Relaxed structures from a DFT study of interstitial H in amorphous In-Hf oxide (In:Hf = 5:1)

They can include metastable forms and reference structures, such as a clean host or a free molecule. Learned potentials proposed many of the starting structures, and made any amorphous part.

A periodic cell (HHf10In50O95, charge +1), relaxed in r2SCAN:
156
Lattice="12.6403 0 0 0 12.6403 0 0 0 12.6403" pbc="T T T"
O 3.692 9.527 0.024
In 3.512 6.921 0.1
O 12.022 9.511 0.092
O 0.008 4.332 0.169
O 2.908 4.854 0.208
In 1.47 9.585 0.191
O 5.457 5.915 0.281
O 8.025 5.934 0.297
O 1.763 11.776 0.285
O 9.245 8.998 0.383
In 12.537 0.128 0.592
Hf 7.489 9.943 0.693
In 0.084 6.513 0.783
In 9.548 7.084 1.188
In 10.599 10.382 1.294
O 7.174 0.916 1.465
In 8.866 2.331 1.629
O 6.941 8.114 1.591
In 4.093 11.023 1.566
O 10.4 3.973 1.839
Hf 6.752 5.659 1.933
O 12.444 1.637 1.974
O 6.209 10.878 1.994
O 2.107 2.972 2.121
O 5.004 4.191 2.136
O 8.757 10.953 2.135
O 3.46 6.927 2.209
O 11.362 7.516 2.238
In 12.544 3.677 2.315
O 1.449 9.423 2.262
O 11.886 11.66 2.386
O 7.619 3.839 2.468
O 0.834 5.529 2.488
In 2.927 4.907 2.578
O 8.668 6.223 2.953
O 3.077 12.103 3.08
Hf 7.434 12.159 3.107
O 9.433 1.005 3.175
O 4.151 9.594 3.218
In 5.878 8.583 3.266
In 2.387 1.471 3.508
In 5.993 3.008 3.538
In 1.003 11.018 3.509
In 2.545 8.203 3.578
In 11.569 0.896 3.651
O 6.123 6.507 3.687
In 9.764 4.469 3.786
Hf 11.594 7.819 4.228
O 6.999 1.311 4.261
O 11.618 3.145 4.255
O 9.764 8.809 4.437
O 0.903 0.262 4.475
O 4.265 2.05 4.468
O 5.883 11.589 4.534
O 12.123 9.901 4.646
O 2.966 4.848 4.733
O 0.89 7.372 4.65
In 8.395 7.271 4.756
O 10.533 6.124 4.913
In 3.918 10.964 4.93
O 2.155 9.891 5.016
O 8.388 11.613 4.951
O 8.683 3.357 5.144
O 6.865 8.679 5.097
In 10.266 10.778 5.13
In 8.941 1.255 5.309
O 5.642 4.21 5.305
O 1.785 2.558 5.409
O 3.761 7.497 5.405
O 10.865 0.246 5.494
In 5.574 0.724 5.733
In 5.405 6.262 5.679
Hf 3.718 3.427 6.04
In 2.033 6.213 6.032
In 12.512 3.198 6.158
In 7.045 10.39 6.299
O 7.533 6.057 6.366
O 11.574 7.993 6.45
In 0.65 9.477 6.471
O 3.761 12.519 6.457
In 1.811 0.733 6.635
In 7.342 3.885 6.596
O 4.871 10.168 6.764
O 5.962 2.312 7.039
In 11.185 5.989 6.983
O 10.758 3.967 7.117
O 0.571 5.057 7.08
O 10.39 10.871 7.24
O 1.25 11.44 7.204
O 3.867 5.079 7.325
In 3.879 8.503 7.31
O 6.601 12.212 7.322
O 9.074 1.219 7.398
O 1.819 7.848 7.383
O 0.02 1.589 7.619
O 3.06 2.328 7.576
In 10.976 0.178 7.731
O 5.405 7.132 7.845
O 8.127 9.144 7.79
In 10.443 8.938 7.984
O 9.749 6.796 8.28
In 7.555 7.063 8.288
In 4.797 11.737 8.4
In 7.189 1.231 8.523
O 0.014 9.348 8.516
O 7.893 3.406 8.57
H 9.266 11.403 8.697
In 9.989 3.275 8.893
Hf 4.398 5.805 9.24
In 1.49 11.216 9.22
In 0.756 4.891 9.292
O 3.204 8.855 9.27
Hf 1.273 8.017 9.486
O 5.874 10.209 9.457
O 5.197 0.847 9.605
O 10.648 1.385 9.593
In 3.62 2.313 9.555
O 2.407 6.186 9.556
O 12.303 6.692 9.59
O 8.881 11.588 9.575
O 12.232 12.1 9.65
O 2.016 0.655 9.707
O 6.54 5.681 9.77
Hf 0.145 1.654 9.857
O 11.836 3.609 9.98
In 7.878 9.794 9.974
O 1.681 3.204 10.061
O 10.253 9.096 10.07
O 3.499 11.205 10.121
O 4.596 4.075 10.218
O 8.15 7.689 10.274
In 10.207 6.883 10.392
O 7.719 1.406 10.554
In 7.342 3.865 10.569
O 9.358 4.618 10.555
Hf 4.519 9.454 10.743
O 1.108 9.727 10.71
O 4.587 7.335 10.845
In 11.641 10.388 10.842
In 9.503 0.431 11.131
In 3.046 0.083 11.56
In 6.705 6.991 11.6
O 6.461 9.19 11.721
O 0.369 1.558 11.829
O 3.461 2.12 11.917
In 10.72 4.027 12.083
O 7.71 11.696 12.058
Hf 6.518 0.69 12.2
O 6.473 2.876 12.198
In 1.682 3.198 12.324
O 10.865 6.306 12.306
O 1.529 7.479 12.256
O 10.831 11.884 12.251
O 9.756 2.159 12.418
In 4.702 3.844 12.549
O 4.824 12.331 12.63

A periodic cell (HHf10In50O95, charge +1), relaxed in HSE06:
156
Lattice="12.6403 0 0 0 12.6403 0 0 0 12.6403" pbc="T T T"
O 3.67 9.583 0.015
In 3.505 6.873 0.124
O 12.016 9.584 0.105
O 0.004 4.324 0.175
O 2.913 4.816 0.222
In 1.458 9.587 0.179
O 1.729 11.788 0.234
O 5.465 5.889 0.278
O 8.02 5.975 0.31
O 9.238 8.995 0.434
In 12.538 0.137 0.579
Hf 7.466 9.926 0.717
In 0.081 6.479 0.823
In 9.565 7.082 1.197
In 10.569 10.435 1.276
O 7.204 0.921 1.443
In 8.88 2.342 1.632
O 6.892 8.115 1.621
In 4.104 11.029 1.567
O 12.312 1.648 1.922
O 10.393 3.978 1.865
Hf 6.753 5.668 1.938
O 6.201 10.911 1.989
O 4.987 4.172 2.139
O 8.741 10.955 2.137
O 2.074 2.934 2.162
O 3.45 6.897 2.226
O 1.484 9.464 2.248
In 12.54 3.647 2.318
O 11.368 7.479 2.259
O 7.599 3.838 2.445
O 11.882 11.664 2.376
O 0.833 5.479 2.501
In 2.913 4.873 2.587
O 8.671 6.226 2.965
O 3.1 12.107 3.073
Hf 7.433 12.17 3.104
O 9.423 1.013 3.175
O 4.165 9.593 3.22
In 5.853 8.545 3.309
In 2.419 1.455 3.538
In 5.996 3.023 3.546
In 0.991 11.024 3.495
In 11.564 0.885 3.639
In 2.545 8.221 3.552
O 6.136 6.488 3.719
In 9.786 4.477 3.802
Hf 11.584 7.819 4.249
O 6.992 1.321 4.253
O 11.631 3.133 4.268
O 0.897 0.269 4.425
O 4.277 2.059 4.481
O 9.761 8.797 4.473
O 5.883 11.601 4.542
O 0.899 7.39 4.62
O 2.952 4.838 4.743
O 12.114 9.909 4.653
In 8.381 7.266 4.76
O 10.537 6.117 4.931
In 3.92 10.977 4.92
O 8.386 11.607 4.947
O 2.158 9.911 4.99
O 8.695 3.366 5.145
O 6.881 8.69 5.098
In 10.254 10.771 5.149
In 8.935 1.26 5.29
O 5.651 4.199 5.317
O 1.792 2.533 5.436
O 3.781 7.49 5.399
O 10.85 0.239 5.476
In 5.587 0.724 5.736
In 5.398 6.236 5.708
Hf 3.719 3.433 6.042
In 2.025 6.232 5.994
In 12.52 3.198 6.155
In 7.035 10.399 6.295
O 7.526 6.058 6.385
In 0.672 9.51 6.443
O 3.774 12.532 6.438
O 11.585 7.986 6.458
In 7.362 3.886 6.6
In 1.837 0.748 6.672
O 4.861 10.176 6.759
O 6.015 2.302 7.026
In 11.188 5.996 6.997
O 10.785 3.978 7.144
O 0.583 5.059 7.051
O 1.299 11.457 7.208
O 3.91 5.088 7.317
O 1.841 7.861 7.336
In 3.897 8.501 7.296
O 10.407 10.876 7.251
O 6.594 12.2 7.336
O 9.048 1.2 7.37
O 0.009 1.582 7.605
O 3.083 2.338 7.587
In 10.946 0.203 7.7
O 8.122 9.167 7.805
O 5.415 7.147 7.862
In 10.46 8.941 7.986
O 9.743 6.802 8.279
In 7.563 7.092 8.294
In 4.784 11.739 8.396
In 7.177 1.236 8.512
O 0.058 9.377 8.456
O 7.907 3.402 8.586
H 9.368 11.327 8.771
In 10.002 3.302 8.907
Hf 4.393 5.822 9.246
In 1.465 11.211 9.225
In 0.757 4.886 9.26
O 3.213 8.831 9.255
Hf 1.271 8.02 9.414
O 2.396 6.185 9.527
O 12.31 6.677 9.53
O 5.847 10.228 9.48
O 5.171 0.854 9.566
O 10.642 1.393 9.559
In 3.62 2.324 9.563
O 2.006 0.658 9.704
O 9.023 11.475 9.667
O 12.229 12.098 9.671
Hf 0.145 1.648 9.847
O 6.543 5.706 9.79
O 1.672 3.209 10.04
O 11.84 3.614 9.983
In 7.825 9.809 9.983
O 10.368 9.021 10.06
O 3.472 11.2 10.1
O 4.576 4.093 10.21
O 8.152 7.726 10.278
In 10.224 6.888 10.388
O 7.714 1.303 10.533
In 7.348 3.905 10.561
O 9.364 4.63 10.557
O 1.087 9.681 10.69
Hf 4.488 9.448 10.751
O 4.554 7.328 10.883
In 11.627 10.403 10.855
In 9.528 0.459 11.116
In 3.045 0.08 11.547
In 6.7 7.003 11.606
O 6.432 9.168 11.736
O 0.351 1.576 11.817
O 3.439 2.124 11.9
O 6.463 2.865 12.124
In 10.729 4.033 12.079
O 7.671 11.637 12.065
Hf 6.533 0.657 12.196
In 1.667 3.206 12.285
O 10.871 6.303 12.306
O 10.817 11.922 12.251
O 9.714 2.206 12.395
O 1.532 7.468 12.365
In 4.707 3.823 12.55
O 4.808 12.36 12.63

A periodic cell (HHf10In50O95, charge -1), relaxed in r2SCAN:
156
Lattice="12.6403 0 0 0 12.6403 0 0 0 12.6403" pbc="T T T"
O 3.514 9.416 0.049
O 11.91 9.517 0.002
O 0.064 4.344 0.127
In 3.538 6.899 0.128
O 3.008 4.783 0.226
O 5.495 5.88 0.234
O 8.025 5.991 0.248
In 1.355 9.567 0.158
O 1.67 11.777 0.217
O 9.194 8.875 0.45
In 12.531 0.226 0.613
O 5.613 1.894 0.719
In 0.078 6.489 0.825
Hf 7.424 9.725 0.88
In 9.604 6.972 1.201
In 10.554 10.39 1.249
O 7.915 0.628 1.263
In 4.089 10.969 1.461
In 9.217 2.332 1.646
O 6.26 11.27 1.727
O 11.809 1.748 1.795
O 10.479 4.174 1.849
Hf 6.796 5.575 1.926
O 6.878 8.01 1.9
O 7.616 3.726 2.144
O 4.995 4.319 2.107
O 2.018 2.843 2.227
O 1.308 9.395 2.221
In 12.6 3.632 2.274
O 3.6 6.963 2.29
O 11.365 7.464 2.281
O 8.806 10.703 2.328
O 11.858 11.691 2.348
O 0.923 5.493 2.452
In 2.954 4.835 2.551
In 5.889 2.577 2.715
O 3.037 12.081 2.899
O 8.68 6.156 2.967
O 4.133 9.613 3.104
Hf 7.615 12.167 3.08
O 9.406 1.009 3.326
In 5.432 8.097 3.367
In 0.984 11.066 3.411
In 2.409 8.218 3.518
In 11.532 0.937 3.704
In 2.54 1.409 3.697
In 9.892 4.52 3.825
O 6.198 6.2 3.842
O 6.848 1.246 3.885
O 11.675 3.176 4.24
O 0.834 0.317 4.33
O 4.365 2.415 4.327
Hf 11.533 7.86 4.276
O 5.934 11.52 4.536
O 0.834 7.356 4.602
O 9.696 8.824 4.572
O 12.095 9.932 4.559
O 2.922 4.978 4.672
In 8.269 7.316 4.678
In 3.904 10.966 4.778
O 2.112 9.902 4.928
O 10.555 6.157 4.958
O 8.393 11.695 5.035
O 8.736 3.39 5.06
O 6.628 8.576 5.127
In 10.286 10.888 5.054
O 3.83 7.585 5.297
In 5.551 0.816 5.53
In 8.854 1.302 5.482
O 1.748 2.6 5.499
O 3.558 0.208 5.583
O 10.809 0.347 5.574
In 5.454 6.317 5.834
Hf 3.652 3.606 5.974
In 1.965 6.274 6.028
O 5.556 4.272 6.081
In 12.432 3.178 6.184
In 6.964 10.407 6.182
O 7.612 6.157 6.425
In 0.578 9.653 6.434
O 6.936 1.926 6.536
O 11.621 8.024 6.473
In 7.527 3.98 6.601
In 1.887 0.831 6.761
O 4.69 10.377 6.805
O 0.474 5.085 7.026
In 11.135 6.046 7.036
O 10.652 4.014 7.107
O 10.83 10.776 7.056
In 3.793 8.616 7.234
O 1.587 11.467 7.162
O 1.796 7.932 7.319
O 3.45 2.241 7.439
O 3.434 5.216 7.394
O 6.629 12.114 7.395
O 9.227 1.286 7.65
O 0.077 1.677 7.677
O 8.13 9.305 7.728
O 5.297 7.218 7.814
In 10.354 8.985 7.9
In 10.71 12.545 8.12
O 9.671 6.913 8.259
In 7.505 7.306 8.291
O 0.131 9.503 8.47
In 7.235 1.191 8.563
In 4.959 11.643 8.564
O 7.829 3.353 8.661
In 10.001 3.192 8.861
In 0.747 4.957 9.186
Hf 4.285 5.909 9.235
In 1.528 11.192 9.185
O 5.22 0.948 9.302
O 3.213 8.86 9.268
O 12.265 6.751 9.437
Hf 1.252 8.09 9.432
In 3.658 2.366 9.485
O 2.07 0.695 9.57
O 12.326 12.153 9.638
O 6.518 5.896 9.656
O 2.322 6.255 9.67
O 5.994 10.163 9.683
O 9.488 11.605 9.717
O 10.72 1.452 9.795
Hf 0.181 1.688 9.795
O 1.711 3.264 9.903
O 11.872 3.668 9.946
O 10.365 9.059 9.996
In 8.09 10.081 10.096
O 3.492 11.211 10.084
O 4.596 4.167 10.163
O 8.09 7.934 10.31
O 9.459 4.811 10.372
In 10.198 6.97 10.359
In 7.435 4.238 10.498
O 1.058 9.724 10.708
O 7.477 1.046 10.817
O 4.516 7.334 10.84
In 11.541 10.526 10.8
Hf 4.484 9.466 10.853
In 9.472 0.51 11.247
In 2.955 0.117 11.521
In 6.671 7.067 11.587
O 3.458 2.143 11.7
O 0.542 1.564 11.794
H 6.774 3.534 11.924
In 10.809 4.12 11.925
O 7.776 11.172 11.998
In 1.73 3.299 12.136
O 6.125 9.034 12.122
O 9.699 2.405 12.272
O 10.912 6.321 12.256
O 4.735 11.957 12.332
O 10.83 11.976 12.327
O 1.532 7.434 12.365
Hf 6.561 0.255 12.473
In 4.82 3.712 12.498

A periodic cell (HHf10In50O95, charge -1), relaxed in HSE06:
156
Lattice="12.6403 0 0 0 12.6403 0 0 0 12.6403" pbc="T T T"
O 11.897 9.558 0.006
O 0.038 4.329 0.132
O 3.484 9.458 0.065
In 1.333 9.562 0.141
O 2.997 4.778 0.206
O 5.502 5.867 0.203
In 3.534 6.885 0.159
O 1.626 11.777 0.191
O 8.008 6.052 0.3
O 9.176 8.874 0.502
In 12.513 0.216 0.606
O 5.657 1.997 0.611
In 0.063 6.454 0.831
Hf 7.393 9.719 0.882
O 7.929 0.635 1.219
In 9.607 6.974 1.232
In 10.528 10.406 1.247
In 4.093 10.97 1.478
In 9.143 2.389 1.655
O 6.26 11.276 1.75
O 11.844 1.731 1.8
O 10.45 4.144 1.918
Hf 6.762 5.654 1.955
O 6.828 8.022 1.957
O 7.579 3.79 2.144
O 4.962 4.406 2.127
O 1.999 2.858 2.179
O 1.345 9.444 2.208
In 12.563 3.62 2.284
O 3.566 6.965 2.287
O 11.374 7.443 2.287
O 8.787 10.72 2.311
O 11.835 11.677 2.349
In 2.919 4.854 2.543
O 0.886 5.46 2.459
In 5.838 2.646 2.601
O 3.059 12.105 2.898
O 8.682 6.173 3.023
O 4.169 9.647 3.138
Hf 7.633 12.199 3.069
O 9.363 1.036 3.316
In 0.97 11.073 3.403
In 5.478 8.174 3.515
In 2.443 8.266 3.49
In 2.486 1.418 3.635
In 11.508 0.921 3.669
O 6.752 1.276 3.716
In 9.889 4.519 3.877
O 6.204 6.255 3.919
O 4.29 2.451 4.243
O 0.823 0.318 4.277
O 11.666 3.146 4.255
Hf 11.547 7.835 4.292
O 0.879 7.402 4.579
O 9.722 8.791 4.596
O 12.111 9.927 4.585
O 5.94 11.604 4.636
O 2.915 5.019 4.663
In 8.243 7.32 4.726
In 3.915 11.028 4.797
O 2.146 9.945 4.908
O 10.63 6.118 4.983
O 8.405 11.711 5.024
O 8.761 3.339 5.099
In 10.29 10.856 5.074
O 6.731 8.701 5.157
In 5.483 0.961 5.343
O 3.924 7.634 5.291
O 1.733 2.593 5.442
O 10.828 0.29 5.512
In 8.92 1.253 5.505
O 3.554 0.267 5.589
Hf 3.584 3.601 5.936
In 5.383 6.195 5.883
O 5.546 4.128 6.016
In 1.973 6.311 6.007
In 12.447 3.184 6.175
In 7.011 10.486 6.251
O 7.557 6.099 6.436
In 0.643 9.662 6.396
O 6.961 1.741 6.491
O 11.655 8.009 6.481
In 7.492 3.896 6.573
In 1.88 0.85 6.757
O 4.726 10.445 6.845
O 0.534 5.073 7.01
O 10.709 4.019 7.126
In 11.186 6.041 7.069
O 10.72 10.776 7.093
In 3.87 8.644 7.228
O 1.601 11.5 7.166
O 3.538 5.286 7.298
O 1.863 7.966 7.263
O 3.325 2.335 7.466
O 9.283 1.284 7.655
O 0.112 1.716 7.683
O 5.324 7.223 7.821
O 8.159 9.252 7.764
In 10.367 8.945 7.892
O 6.96 11.847 7.851
O 9.673 6.876 8.246
In 10.659 12.481 8.219
In 7.522 7.281 8.29
O 0.189 9.529 8.401
In 7.259 1.151 8.561
O 7.821 3.315 8.61
In 5.019 11.616 8.628
In 10.015 3.165 8.831
O 5.202 0.97 9.175
In 0.749 4.925 9.174
Hf 4.289 5.936 9.234
O 3.215 8.836 9.243
In 1.531 11.188 9.183
O 12.272 6.712 9.356
Hf 1.247 8.09 9.356
In 3.632 2.357 9.493
O 2.06 0.681 9.603
O 2.315 6.244 9.585
O 12.323 12.135 9.644
O 6.524 5.912 9.673
O 5.936 10.042 9.714
O 10.71 1.44 9.819
Hf 0.183 1.679 9.798
O 9.549 11.531 9.836
O 1.696 3.262 9.941
O 11.863 3.654 9.935
O 10.492 8.981 9.958
In 8.016 10.111 9.992
O 4.584 4.171 10.131
O 3.495 11.201 10.104
O 9.456 4.784 10.338
In 10.199 6.952 10.347
O 8.114 7.956 10.315
In 7.438 4.23 10.435
O 1.047 9.678 10.678
O 7.486 1.011 10.794
In 11.5 10.524 10.813
O 4.466 7.299 10.86
Hf 4.43 9.412 10.87
In 9.472 0.536 11.292
In 2.933 0.109 11.536
In 6.694 7.074 11.586
O 3.443 2.138 11.688
O 0.513 1.568 11.8
H 6.819 3.534 11.865
In 10.817 4.103 11.88
O 7.68 11.138 11.974
In 1.716 3.27 12.181
O 6.064 8.98 12.171
O 9.695 2.427 12.301
O 10.889 6.297 12.253
In 4.809 3.767 12.417
O 1.527 7.423 12.433
O 4.705 12.037 12.397
O 10.806 11.99 12.35
Hf 6.558 0.256 12.464

A periodic cell (Hf10In50O95), relaxed in r2SCAN:
155
Lattice="12.6403 0 0 0 12.6403 0 0 0 12.6403" pbc="T T T"
O 0.012 4.362 0.11
In 3.53 6.881 0.14
O 3.561 9.438 0.072
O 2.912 4.809 0.233
O 5.506 5.771 0.208
In 1.385 9.563 0.212
O 1.554 11.754 0.202
O 8.023 5.957 0.284
O 9.2 8.873 0.351
In 12.417 0.23 0.557
O 5.595 2.062 0.755
In 0.054 6.51 0.777
Hf 7.428 9.75 0.789
In 9.563 7.002 1.22
In 10.572 10.346 1.194
O 7.736 0.627 1.308
In 4.111 10.953 1.521
In 9.119 2.295 1.676
O 10.468 4.101 1.831
O 6.902 8.023 1.827
O 6.226 11.054 1.835
O 12.055 1.723 1.875
Hf 6.792 5.558 1.94
O 7.576 3.711 2.135
O 4.955 4.361 2.201
O 8.805 10.718 2.221
O 2.07 2.898 2.334
In 12.632 3.656 2.278
O 3.604 6.96 2.295
O 11.346 7.476 2.265
O 1.276 9.341 2.26
O 11.843 11.658 2.306
O 0.902 5.54 2.432
In 2.927 4.869 2.647
In 5.858 2.612 2.808
O 2.988 12.047 2.904
O 8.681 6.141 2.97
Hf 7.537 12.068 3.079
O 4.088 9.564 3.161
O 9.44 0.98 3.284
In 5.496 8.145 3.315
In 0.966 11.051 3.418
In 2.404 8.184 3.568
In 11.57 0.935 3.703
In 2.535 1.388 3.725
In 9.939 4.53 3.809
O 6.215 6.238 3.834
O 6.822 1.179 3.853
O 11.697 3.201 4.261
Hf 11.55 7.869 4.259
O 0.846 0.289 4.401
O 4.364 2.388 4.39
O 9.69 8.815 4.548
O 5.892 11.45 4.526
O 12.088 9.918 4.575
O 0.823 7.316 4.654
In 8.3 7.283 4.702
O 2.901 4.943 4.769
In 3.86 10.912 4.831
O 8.704 3.405 4.959
O 10.54 6.181 4.96
O 2.068 9.862 4.966
In 10.273 10.864 5.043
O 8.37 11.639 5.003
O 6.612 8.519 5.147
In 8.844 1.312 5.367
O 3.789 7.522 5.398
O 10.808 0.297 5.521
In 5.541 0.746 5.544
O 3.528 0.175 5.561
O 1.752 2.598 5.612
In 5.5 6.349 5.831
Hf 3.674 3.566 6.054
O 5.561 4.301 6.066
In 1.971 6.256 6.101
In 12.43 3.208 6.217
In 6.937 10.359 6.168
O 6.979 1.865 6.456
In 7.529 3.93 6.548
O 7.657 6.145 6.46
O 11.586 8.045 6.487
In 0.556 9.618 6.495
In 1.882 0.784 6.753
O 4.644 10.334 6.836
In 11.108 6.065 7.037
O 10.637 4.049 7.114
O 0.453 5.117 7.102
O 10.82 10.817 7.072
O 1.574 11.423 7.195
In 3.795 8.564 7.301
O 6.511 12.105 7.268
O 1.772 7.907 7.402
O 9.357 1.418 7.476
O 3.574 2.114 7.476
O 3.452 5.083 7.535
O 0.011 1.594 7.644
O 8.114 9.267 7.714
In 10.866 0.072 7.896
O 5.293 7.134 7.894
In 10.323 9.029 7.894
In 7.544 7.238 8.342
In 7.423 1.01 8.441
O 9.746 6.94 8.387
O 7.792 3.256 8.535
O 0.072 9.455 8.569
In 4.953 11.641 8.583
In 9.962 3.212 8.871
In 1.579 11.204 9.212
In 0.73 4.988 9.253
Hf 4.345 5.815 9.277
O 3.225 8.861 9.308
O 5.407 0.866 9.442
O 8.725 12.122 9.442
In 3.739 2.253 9.529
Hf 1.279 8.072 9.514
O 2.077 0.684 9.579
O 5.954 10.099 9.612
O 12.313 12.148 9.586
O 6.568 5.785 9.707
O 2.374 6.224 9.714
O 12.282 6.811 9.653
O 10.712 1.435 9.755
Hf 0.167 1.693 9.79
O 1.748 3.257 9.858
O 11.869 3.671 9.949
O 10.174 9.401 9.983
In 8.019 10.182 10.027
O 3.535 11.228 10.166
O 4.855 4.007 10.294
O 8.111 7.939 10.318
In 7.21 3.865 10.403
O 9.247 4.465 10.521
In 10.208 7.218 10.467
O 1.15 9.759 10.743
In 11.714 10.494 10.792
O 4.538 7.275 10.863
Hf 4.498 9.417 10.852
O 7.43 1.748 11.08
In 9.394 0.548 11.189
In 2.895 0.104 11.605
In 6.72 6.977 11.573
O 3.398 2.139 11.728
O 0.525 1.551 11.767
O 7.679 11.368 11.928
In 10.715 4.072 11.984
O 6.189 9.009 12.026
In 1.661 3.325 12.07
O 10.839 6.324 12.245
O 10.78 11.893 12.195
O 1.54 7.451 12.328
Hf 6.49 0.48 12.425
O 9.962 2.156 12.444
O 4.702 12.133 12.499
In 4.678 3.734 12.626
O 11.932 9.411 12.606

A periodic cell (HHf10In50O95, charge +1), relaxed in r2SCAN:
156
Lattice="12.6403 0 0 0 12.6403 0 0 0 12.6403" pbc="T T T"
O 3.658 9.498 0.004
O 11.948 9.532 0.042
In 3.559 7.01 0.132
In 1.408 9.602 0.134
O 0.041 4.309 0.198
O 2.915 4.925 0.217
O 5.479 5.968 0.265
O 8.024 5.989 0.272
O 1.788 11.779 0.275
H 8.267 11.862 0.476
In 12.567 0.151 0.605
O 9.178 8.919 0.577
In 0.145 6.468 0.77
Hf 7.335 9.661 0.937
In 9.651 6.977 1.18
In 10.562 10.396 1.285
O 7.109 1.002 1.455
In 4.052 11.037 1.534
In 8.884 2.364 1.625
O 6.766 8.001 1.836
O 10.439 3.985 1.852
Hf 6.775 5.663 1.927
O 12.556 1.623 2.043
O 6.154 10.965 1.957
O 8.684 11.055 2.01
O 2.163 2.987 2.093
O 5.036 4.212 2.099
O 11.434 7.419 2.229
O 1.382 9.452 2.201
In 12.584 3.686 2.344
O 3.607 6.997 2.293
O 11.848 11.67 2.389
O 7.638 3.841 2.465
O 0.93 5.525 2.48
In 2.989 4.919 2.569
O 8.69 6.202 2.919
O 9.42 1.027 3.142
O 3.026 12.121 3.051
Hf 7.363 12.191 3.097
O 4.076 9.649 3.196
In 2.344 1.475 3.495
In 5.997 3.016 3.523
In 2.419 8.246 3.529
In 5.45 8.216 3.455
In 0.971 11.04 3.481
In 11.551 0.905 3.669
In 9.77 4.449 3.803
O 6.205 6.302 3.809
Hf 11.553 7.792 4.221
O 6.998 1.321 4.271
O 11.634 3.153 4.263
O 4.259 2.054 4.433
O 9.722 8.786 4.374
O 0.887 0.248 4.514
O 5.839 11.621 4.531
O 0.869 7.332 4.601
O 12.111 9.855 4.567
O 2.998 4.87 4.726
In 8.292 7.275 4.685
O 10.506 6.103 4.91
In 3.863 11.011 4.916
O 8.358 11.57 4.888
O 2.116 9.892 4.986
In 10.27 10.783 5.033
O 6.757 8.643 5.069
O 8.697 3.329 5.165
In 8.947 1.23 5.317
O 5.648 4.132 5.323
O 3.855 7.533 5.304
O 1.79 2.557 5.379
O 10.805 0.231 5.47
In 5.567 0.745 5.74
In 5.376 6.162 5.806
Hf 3.706 3.404 6.009
In 2.017 6.22 5.985
In 12.507 3.15 6.182
In 6.994 10.391 6.203
O 7.522 6.039 6.396
O 11.605 7.946 6.415
In 0.597 9.546 6.446
O 3.754 12.57 6.436
In 7.358 3.869 6.608
In 1.776 0.73 6.653
O 4.844 10.204 6.773
In 11.187 5.964 6.96
O 5.956 2.312 7.072
O 10.746 3.954 7.104
O 0.583 5.038 7.052
O 10.7 10.725 7.061
O 1.417 11.389 7.214
O 3.931 5.114 7.282
O 1.843 7.854 7.315
In 3.857 8.524 7.258
O 6.59 12.193 7.326
O 8.99 1.148 7.426
O 3.045 2.38 7.576
O 0.081 1.636 7.665
O 8.171 9.198 7.698
O 5.404 7.194 7.857
In 10.479 8.893 7.943
In 10.577 12.515 8.073
O 9.741 6.78 8.255
In 7.565 7.127 8.256
In 4.79 11.732 8.402
In 7.122 1.245 8.536
O 0.056 9.333 8.47
O 7.906 3.381 8.596
In 10.011 3.288 8.883
Hf 4.407 5.86 9.232
In 1.492 11.199 9.23
In 0.786 4.881 9.258
O 3.228 8.863 9.257
Hf 1.283 8.03 9.44
In 3.621 2.353 9.542
O 2.426 6.192 9.514
O 12.335 6.671 9.536
O 5.158 0.866 9.609
O 10.645 1.427 9.617
O 5.993 10.302 9.57
O 12.246 12.115 9.648
O 2.033 0.653 9.704
O 6.575 5.732 9.743
O 9.416 11.501 9.73
Hf 0.156 1.65 9.803
In 8.058 9.928 9.792
O 11.849 3.626 9.99
O 10.361 8.964 10.031
O 1.7 3.217 10.084
O 3.52 11.198 10.119
O 4.619 4.121 10.201
O 8.114 7.829 10.222
In 10.234 6.851 10.355
In 7.366 3.954 10.548
O 9.384 4.662 10.532
O 7.663 1.287 10.56
Hf 4.558 9.478 10.749
O 1.056 9.718 10.685
O 4.611 7.359 10.822
In 11.518 10.46 10.815
In 9.52 0.469 11.155
In 3.045 0.108 11.533
In 6.724 7.035 11.546
O 0.401 1.564 11.821
O 3.528 2.148 11.916
O 6.388 9.183 11.899
In 10.787 4.016 12.032
Hf 6.433 0.836 12.199
O 6.482 2.953 12.151
O 7.837 11.85 12.229
In 1.721 3.191 12.347
O 10.926 6.268 12.263
O 1.562 7.489 12.29
O 10.838 11.95 12.329
O 9.715 2.227 12.387
In 4.702 3.934 12.501
O 4.824 12.336 12.582
